Simulation summary

We ran HSE06 with spin–orbit coupling on substitutional B on Si site 4 (3 Ti, 2 Ge and 2 Si neighbors) in the amorphous Ti₀.₅₀(Si,Ge)0.50 contact layer on Si₀.₅Ge₀.₅ (sample 4) and found that its segregation energy with respect to a bulk site is -0.66 eV and its electron Schottky barrier shift Δφ_Bn is -0.081 eV.
When S for Si in plane 2 (site 3, with 3 Ti and 3 Si as neighbours) at a contact of amorphous Ti0.50Si0.50 on Si, sample 11 is calculated with r2SCAN (our DFT code, on VASP's structure), the segregation energy with respect to a bulk site is -2.29 eV and the electron Schottky barrier shift Δφ_Bn is -0.02 eV.
We ran r2SCAN (our DFT code, unrelaxed, k points: 2, spin orbit: False) on the Sb dopant occupying Si site 4 in plane 2 of an amorphous Ti₀.₅₀Si₀.₅₀ contact to Si (3 Ti and 2 Si nearest neighbors, sample 11) and found that its segregation energy with respect to a bulk site is -1.88 eV and its electron Schottky barrier shift Δφ_Bn is -0.101 eV.
We ran HSE06 with spin–orbit coupling on P for Si in plane 1 (site 1, with 3 Ge and 1 Si as neighbours) at a contact of amorphous Ti0.50(Si,Ge)0.50 on Si0.5Ge0.5, sample 15 and found that its segregation energy with respect to a bulk site is -0.85 eV and its electron Schottky barrier shift Δφ_Bn is -0.420 eV.
We ran r2SCAN (our DFT code, on VASP's structure) on P in a void of the film (site 2, with 3 Ti and 5 Si as neighbours) at a contact of amorphous Ti0.50Si0.50 on Si, sample 23 and found that its segregation energy with respect to a bulk site is 0.78 eV and its electron Schottky barrier shift Δφ_Bn is 0.069 eV.
When the Si₀.₅Ge₀.₅/amorphous Ti₀.₅₀(Si,Ge)0.50 interface (sample 7) with Sb in place of Si at site 1 of layer 3 (neighboring atoms: 3 Ge and 1 Si) is calculated with r2SCAN (VASP, relaxed), the segregation energy with respect to a bulk site is -0.52 eV, the electron Schottky barrier shift Δφ_Bn is -0.862 eV and the dopant-induced volume change is 8.99 Å3.
We ran r2SCAN (our DFT code, on VASP's structure, k points: 3) on Si₀.₅Ge₀.₅ contacted by amorphous Ti₀.₅₀(Si,Ge)0.50 with aluminum substituted for germanium at site 17 of the film (adjacent to 5 Ti, 1 Ge and 3 Si, wide sample 3) and found that its segregation energy with respect to a bulk site is -0.49 eV and its electron Schottky barrier shift Δφ_Bn is 0.003 eV.
When As substituting for Ge in an amorphous Ti₀.₆₂(Si,Ge)0.38 contact film on Si₀.₅Ge₀.₅ (sample 1, site 7, 8 Ti and 1 Si neighbors) is calculated with r2SCAN (VASP, unrelaxed, k points: 2), the segregation energy with respect to a bulk site is -1.35 eV and the electron Schottky barrier shift Δφ_Bn is 0.000 eV.